Within BEEF-vdW, a neutral Zr-site vacancy (3-fold site) in Zr8N2O (C2/m) (pure-element reservoirs, 33-atom supercell) (remark: doubtful: it includes the strain energy of another functional's geometry) is found to have an energy of formation of 4.1 eV.

Within DFT (PBEsol), a neutral Ni-site vacancy in Hf3Fe2Ni (P4/mmm) (pure-element reservoirs, 24-atom supercell) is found to have an energy of formation of 1.5 eV.

A neutral native In interstitial in In2Al2P3As (Fmm2) (pure-element reservoirs, 32-atom supercell) was studied in DFT (PBEsol), where its energy of formation equals 3.9 eV.

A neutral Pd vacancy (next to 4 Nb and 8 Pd) in NbPd6Cu (P4/mmm) (32-atom cell, from the pure elements) was studied in PET-OMat-S (machine-learned potential), where its energy of formation equals 1.7 eV.